At the r²SCAN level, a nitrogen–tin defect pair (N_i–Sn_Ga) in wurtzite GaN [P6_3mc] (charge state 0) (remark: such values missed their lab check, which had only other elements) shows an initial-state Ga 2p core-level binding-energy shift relative to the perfect crystal (single atom 2.5 Å from the defect center, lower value of the 2 inequivalent sites at that distance) of -0.38 eV, an initial-state ΔEB(Ga 2p) w.r.t. perfect crystal (one atom at r = 2.5 Å from defect center, higher-valued of 2 site types at this r) of -0.27 eV, a defect-induced change in the 2p binding energy of one gallium atom 3.0 Å from the center of the defect (initial-state model, relative to the perfect crystal) of 0.06 eV, a defect-induced change in the 2p binding energy of one gallium atom 3.1 Å from the center of the defect (initial-state model, relative to the perfect crystal) of -0.27 eV and a defect-induced change in the 2p binding energy of one gallium atom 3.6 Å from the center of the defect (initial-state model, relative to the perfect crystal) of -0.06 eV.
According to r²SCAN, an oxygen–oxygen defect pair (O_i–O_i) in beta-Ga2O3 [C2/m] (+2 charge state, on the oxygen site with 3 gallium neighbors between 1.84 and 1.94 Å) (remark: such values missed their lab check, which had only other elements) has an initial-state Ga 2p core-level binding-energy shift relative to the perfect crystal (single atom 2.5 Å from the defect center, lower value of the 2 inequivalent sites at that distance) of 1.12 eV, an initial-state ΔEB(Ga 2p) w.r.t. perfect crystal (one atom at r = 2.5 Å from defect center, higher-valued of 2 site types at this r) of 1.20 eV, a defect-induced change in the 2p binding energy of one gallium atom 2.6 Å from the center of the defect (initial-state model, relative to the perfect crystal) of 1.44 eV, a defect-induced change in the 2p binding energy of one gallium atom 2.8 Å from the center of the defect (initial-state model, relative to the perfect crystal) of 0.72 eV and a defect-induced change in the 2p binding energy of one gallium atom 3.4 Å from the center of the defect (initial-state model, relative to the perfect crystal) of 0.89 eV.